harmonic transition-state theory on optB88-vdW//rev-vdW-DF2 gives the surface reaction CNH₂_ads → NH₂_ads + C_ads at the Al/Sc-terminated (111) surface of Al₃Sc (remark: the same calculation in rev-vdW-DF2 missed its lab check on barriers) a log10 k_fwd (s⁻¹) at 200 °C of 2.1, a log10 k_fwd (s⁻¹) at 300 °C of 4.1 and a log10 k_fwd (s⁻¹) at 400 °C of 5.6.

harmonic transition-state theory on r²SCAN+rVV10//rev-vdW-DF2 predicts that the reaction CO2* → CO* + O* on Ru(0001) (remark: the same calculation in rev-vdW-DF2 missed its lab check on barriers) has a log10 k_fwd (s⁻¹) at 200 °C of 9.4, a log10 k_fwd (s⁻¹) at 300 °C of 10.1, a log10 k_fwd (s⁻¹) at 400 °C of 10.7, a log10(k_rev/s⁻¹) at 300 °C, per site at unit coverages of -3.3 and a reactive sticking coefficient at 300 °C (log10) of -0.1.

harmonic transition-state theory on RPBE//rev-vdW-DF2 gives the decomposition of surface-bound N₂ to 2 surface-bound nitrogen atoms on the Mo(321) facet a log10 k_fwd (s⁻¹) at 200 °C of 10.9, a log10 k_fwd (s⁻¹) at 300 °C of 11.3, a log10 k_fwd (s⁻¹) at 400 °C of 11.6, a log10(k_rev/s⁻¹) at 300 °C, per site at unit coverages of -3.2 and a reactive sticking coefficient at 300 °C (log10) of 0.0.

harmonic transition-state theory on r²SCAN+rVV10//rev-vdW-DF2 predicts that CH₂CCH* + O* -> CH₂CC* + OH* on Ir (211) (remark: the same calculation in rev-vdW-DF2 missed its lab check on barriers) has a log10 of the forward reaction rate per site in s⁻¹ at unit coverages and 200 °C of -6.0, a log10 of the forward reaction rate per site in s⁻¹ at unit coverages and 300 °C of -2.7, a log10 of the forward reaction rate per site in s⁻¹ at unit coverages and 400 °C of -0.3 and a log10(k_rev/s⁻¹) at 300 °C, per site at unit coverages of -4.4.

harmonic transition-state theory on RPBE//rev-vdW-DF2 predicts that the step from cyclo[CCCH₂CH₂CCHCHCH₂]* and O* (initial state) to cyclo[CCCH₂CHCCHCHCH₂]* and OH* (final state) on the Rh(211) facet has a log10 of the forward reaction rate per site in s⁻¹ at unit coverages and 200 °C of 0.1, a log10 of the forward reaction rate per site in s⁻¹ at unit coverages and 300 °C of 2.4, a log10 of the forward reaction rate per site in s⁻¹ at unit coverages and 400 °C of 4.0 and a log10(k_rev/s⁻¹) at 300 °C, per site at unit coverages of 0.7.

harmonic transition-state theory on r²SCAN+rVV10//rev-vdW-DF2 gives SiI₂OCH(CH₃)₂* dissociation to CH₃CH(CH₃)O* and SiI₂* on the silicon-terminated (021) surface of C49-phase TiSi₂ (a < c < b setting) (remark: the same calculation in rev-vdW-DF2 missed its lab check on barriers) a log10 k_fwd (s⁻¹) at 200 °C of 8.5, a log10 k_fwd (s⁻¹) at 300 °C of 9.2 and a log10 k_fwd (s⁻¹) at 400 °C of 9.7.

harmonic transition-state theory on rev-vdW-DF2 gives Ta(CH₃O)₃N* decomposition to Ta(CH₃O)₂N* and CH₃O* over the N-terminated (101̄1) facet of epsilon-TaN (remark: this method missed its lab check on barriers) a log10 k_fwd (s⁻¹) at 200 °C of 7.4, a log10 k_fwd (s⁻¹) at 300 °C of 8.1, a log10 k_fwd (s⁻¹) at 400 °C of 8.7 and a log10(k_rev/s⁻¹) at 300 °C, per site at unit coverages of 2.4.

harmonic transition-state theory on r²SCAN+rVV10//rev-vdW-DF2 predicts that the reaction Al(EtCp)(CH3)* → Al(EtCp)* + CH3* on Al/Ni-terminated NiAl(110) (remark: the same calculation in rev-vdW-DF2 missed its lab check on barriers) has a log10 k_fwd (s⁻¹) at 200 °C of 9.1, a log10 k_fwd (s⁻¹) at 300 °C of 9.6, a log10 k_fwd (s⁻¹) at 400 °C of 9.9 and a log10(k_rev/s⁻¹) at 300 °C, per site at unit coverages of 7.6.

harmonic transition-state theory on rev-vdW-DF2 predicts that the H₂* + I* → HI* + H* step on the Si-terminated (112) facet of tetragonal MoSi₂ (remark: this method missed its lab check on barriers) has a log10 of the forward reaction rate per site in s⁻¹ at unit coverages and 200 °C of 1.0, a log10 of the forward reaction rate per site in s⁻¹ at unit coverages and 300 °C of 2.4, a log10 of the forward reaction rate per site in s⁻¹ at unit coverages and 400 °C of 3.4 and a log10(k_rev/s⁻¹) at 300 °C, per site at unit coverages of 11.8.

harmonic transition-state theory on RPBE//rev-vdW-DF2 predicts that the reaction SiCl* → Cl* + Si* on Si-terminated tetragonal WSi2(112) has a log10 k_fwd (s⁻¹) at 200 °C of 8.6, a log10 k_fwd (s⁻¹) at 300 °C of 9.3, a log10 k_fwd (s⁻¹) at 400 °C of 9.8 and a log10(k_rev/s⁻¹) at 300 °C, per site at unit coverages of 3.6.

harmonic transition-state theory on optB88-vdW//rev-vdW-DF2 gives the conversion of adsorbed Mo(NH₂)Br to adsorbed Mo(HBr)(NH) on Mo/N-terminated β-Mo₂N(001) (remark: the same calculation in rev-vdW-DF2 missed its lab check on barriers; the program warned about an electronic state; only an estimate, as no saddle converged) a log10 k_fwd (s⁻¹) at 200 °C of -13.7, a log10 k_fwd (s⁻¹) at 300 °C of -8.7 and a log10 k_fwd (s⁻¹) at 400 °C of -5.2.

harmonic transition-state theory on RPBE//rev-vdW-DF2 gives the reaction Hf(NH3)CpCl2* → Hf(NH3)CpCl* + Cl* on Hf/N-terminated HfN(100) (remark: the program warned about an electronic state) a log10 k_fwd (s⁻¹) at 200 °C of 9.7, a log10 k_fwd (s⁻¹) at 300 °C of 10.3, a log10 k_fwd (s⁻¹) at 400 °C of 10.7 and a log10(k_rev/s⁻¹) at 300 °C, per site at unit coverages of 6.5.